Simulation summary

crystal; case; functional; remark; lower limit of log10 of the uptake rate on TiN(100) over that on SiO2 at 550 °C; upper limit of log10 of the uptake rate on TiN(100) over that on SiO2 at 550 °C
bare TiN(100) versus amorphous SiO2 with 4.1 OH per nm²; "initial uptake of MoOCl4 after the inhibitor pyridine (100 Pa; a layer with a one-molecule gap in each cell wherever it stays), precursor at 10 Pa"; transition-state theory on optB88-vdW//r2SCAN+rVV10 (no better than guessing on published processes); "r2SCAN+rVV10 missed its lab check on sticking probabilities; first steps on ideal surfaces, not a film's selectivity; one patch of a glass that a learned potential made; the limits are for a further step that takes 1 s or no time; the slab has a lower form; this approach missed its lab check on selectivity; uptake on TiN(100) may be too high"; -1.8; 2.4